- Li1 Nb1 S2 (P3m1, trigonal): GGA-PBEsol heat of formation -1.21 eV atom⁻¹
- Hf1 O5 W1 (Pmc2_1, orthorhombic): LAK (remark: doubtful: it includes the strain energy of another functional's geometry) heat of formation -2.89 eV atom⁻¹
- As2 Cd1 Si1 (Aem2, orthorhombic): PET-OMAD-S (machine-learned potential) heat of formation -0.06 eV atom⁻¹; vs lab value: As2 Cd1 Si1 (I-42d): formation enthalpy -74.5 kJ/mol
- Ga4 La2 Ni1 Pd1 (Amm2, orthorhombic): LDA (remark: doubtful: it includes the strain energy of another functional's geometry) heat of formation -0.71 eV atom⁻¹
- Co3 Si4 W1 (R3, rhombohedral): optB88-vdW (remark: doubtful: it includes the strain energy of another functional's geometry) heat of formation -0.25 eV atom⁻¹
- ordered In0.75Ga0.25Se0.5S0.5 (P3m1, trigonal): PET-OMat-S+D3(BJ) (machine-learned potential) heat of formation -0.55 eV atom⁻¹
- BaMnPbSb (Imm2): GGA-PBEsol (remark: doubtful: it includes the strain energy of another functional's geometry) heat of formation -0.23 eV atom⁻¹
- ordered Ga0.375Al0.625As (P3m1, trigonal), ordering with P3m1 symmetry, 38% of pairs unlike: MACE-MPA-0+D3(BJ) (machine-learned potential) heat of formation -0.38 eV atom⁻¹
- Al2 Ga1 O6 Y1 (Cm, monoclinic): SCAN (remark: doubtful: it includes the strain energy of another functional's geometry) heat of formation -3.10 eV atom⁻¹
- Al1 Ga1 Lu2 O1 S5 (Cm, monoclinic): MACE-MPA-0 (machine-learned potential) heat of formation -1.60 eV atom⁻¹
- TiSnTaS6, sheet: GGA-PBEsol heat of formation -0.90 eV atom⁻¹
- Bi1 Sb3 Se2 Te4, 2D slab: PET-OMAD-S (machine-learned potential) heat of formation -0.19 eV atom⁻¹
- Al4Ta3C6 (R-3m): TPSS (remark: doubtful: it includes the strain energy of another functional's geometry) heat of formation -0.40 eV atom⁻¹
- wurtzite GeC (P6_3mc, hexagonal): r2SCAN+rVV10 (remark: doubtful: it includes the strain energy of another functional's geometry) heat of formation 0.33 eV atom⁻¹
- Au1 In1 O4 Zn1 (R3m, rhombohedral): GGA-PBEsol heat of formation -0.88 eV atom⁻¹
- Fe1 In2 Ni1 Sm1 (I-4m2, tetragonal): GGA-PBEsol heat of formation 0.00 eV atom⁻¹
- ordered In0.5Al0.5P0.25Sb0.75 (R3m, rhombohedral): PET-OMAD-S (machine-learned potential) heat of formation -0.11 eV atom⁻¹
- Fe4S2TeSe (P-6m2): MACE-MPA-0 (machine-learned potential) heat of formation -0.05 eV atom⁻¹
- Bi1 Ge2 O6 Ta1 (Amm2, orthorhombic): GGA-PBEsol heat of formation -1.68 eV atom⁻¹
- As4 B1 In5 P1 Sb1 (Pm, monoclinic): PET-OMat-S (machine-learned potential) heat of formation 0.01 eV atom⁻¹
- C1 Ge1 Hf1 W1 (R3m, rhombohedral): GGA-PBEsol heat of formation -0.37 eV atom⁻¹
- Co1 Fe1 Ni2 (P4/mmm, tetragonal): GGA-PBE heat of formation -0.07 eV atom⁻¹
- NbSnS4 (P-6m2): LDA heat of formation -0.87 eV atom⁻¹
- ordered ZnSe0.25Te0.375S0.375 (Pm, monoclinic): GGA-PBE heat of formation -0.61 eV atom⁻¹